DFT results

Within DFT-r2SCAN, Ba$_2$AcNb$_7$O$_{17}$ (space group P2/m) (wavelength: 555, thickness: 200) is found to have a minimum plasma frequency over polarization directions of 0.64 eV, a ratio of the second-largest to the largest principal plasma energy of 0.49, a R at 555 nm of 16 %, a plasmonic quality factor −ε$_1$/ε$_2$ at 555 nm of 0.00, a L* of 47 and a CIE a* of 0.00.
Within DFT-r2SCAN, antiperovskite Ti$_3$InN is found to have a calculated VBM–CBM gap of 0.00 eV.
CsYBeTe3 (space group Cmcm) was studied in DFT-r2SCAN, where its calculated minimum direct band gap equals 1.82 eV.
KAlH$_4$ (space group Ama2) was studied in DFT-r2SCAN, where its calculated minimum direct band gap equals 4.93 eV.
Within strained cells' stresses (r2SCAN+rVV10), Na$_2$ThSb$_2$ (space group P$\bar{3}$m1) (temperature: 600, carriers: holes, doping: 19) is found to have a longitudinal elastic constant c$_l$ (input to AMSET) of 69 GPa.
Within r2SCAN+rVV10, Be(N3)Br (space group C2/m) is found to have a calculated VBM–CBM gap of 4.18 eV.
Within DFT-PBEsol, MgPd$_2$Sn$_2$ (space group P$\bar{3}$m1) is found to have a total magnetic moment per atom of 0.00 μB/atom.
Within DFT-r2SCAN, CaCu$_2$Cd$_3$ (space group P6/mmm) is found to have a frequency shift per unit pressure of the highest Gamma-point phonon of 6.44 cm⁻¹ per GPa, a Grüneisen parameter γ of the highest Γ-point mode of 2.10, a pressure slope dν/dP of the highest-wavenumber Raman band of 3.53 cm⁻¹ per GPa, a lowest Grüneisen coefficient of Brillouin-zone-centre vibrations with frequencies exceeding 50 cm⁻¹ of 1.29 and a bulk modulus under hydrostatic pressure of 68 GPa.